Computed values

L12 Ni3Si (111)/hexagonal MoTe2 (0001) interface / r²SCAN+rVV10 (remark: this method failed a lab check: work of separation) / W_sep 1.02 J/m2